First-principles data

With LDA on r2SCAN+rVV10 geometries, we obtain for an unsupported (011) nanosheet comprising 8 cationic layers of orthorhombic Pca21-Hf0.5Zr0.5O2 (polar direction c, Hf/Zr/Hf/Zr plane sequence, each surface loses 2 O per 37 Å² cell and gains 2 F per O lost) (remark: not checked against measurements) an energy of the uncleaved crystal above the bulk monoclinic phase (space group P21/c) of 43.3 meV per cation and a vacuum level (VL) offset of the +P face with respect to the −P face of -1.48 eV.

With r2SCAN+rVV10, we obtain for a free-standing (112) film of 8 cation layers cut from tetragonal (P42/nmc) HfO2 (indexed on a 3.6 × 3.6 × 5.2 Å cell, with 3 HF taken up on each face per 36 Å² cell) (remark: not checked against measurements) an energy of the uncleaved crystal above the bulk monoclinic phase (space group P21/c) of 127.8 meV per cation.

Calculations on a vacuum-separated ZrO2 (001) slab containing 6 cation planes and constructed from the tetragonal structure (space group P42/nmc) (top and bottom surfaces each with 2 H2O added per 26 Å², Miller indices of the 3.6 × 3.6 × 5.2 Å cell) with one-shot HSE06 on r2SCAN+rVV10 orbitals and geometries (remark: not checked against measurements) yield an energy of the uncleaved crystal above the bulk monoclinic phase (space group P21/c) of 96.6 meV per cation.